Calculated properties

Q: What does r²SCAN+rVV10 give for the reaction Hf(NO3)4 → HfN4O12* (with its ring open) at a full inhibitor layer of acetylacetone (enol) (bound by Hacac → C5H7O2* + ½ H2; 2.7 per nm²) on bare W(110) surface (supercell area of 1.48 nm²) (remark: not checked against measurements; other bonds change too)?
A: The adsorbed-product state energy with respect to the isolated reactants is -6.86 eV.